First-principles data

formula; symmetry; theory; formation energy [eV/atom]; experiment
MgMnMo3O8; P63mc; HSE06 hybrid DFT; -2.11; -
Cs2In2Sb2I; I4/mmm; r2SCAN+rVV10; -0.79; -
CuNb2AsS2; R3m; r2SCAN meta-GGA; -0.85; -
Sc2Mg4N; P-3m1; r2SCAN meta-GGA; -0.62; -
WP2; Cmce; rev-vdW-DF2; 0.11; -
gamma-GeTe; Pnma; r2SCAN+rVV10; -0.02; GeTe (R3m): formation enthalpy = -7.8 kcal/mol (298 K)
Mn2NH; I-42d; r2SCAN meta-GGA; -0.29; -
Nb6AlSb; Pm-3; DFT (PBEsol); -0.25; -
pyrochlore Lu2Sn2O7; -; r2SCAN meta-GGA; -2.79; -
A15 Nb3Bi; -; DFT (PBEsol); -0.04; -
Cs2NaPd3IrTe6; R-3m; r2SCAN+rVV10; -0.68; -
Na4NbO4; I4/mmm; r2SCAN meta-GGA; -1.95; -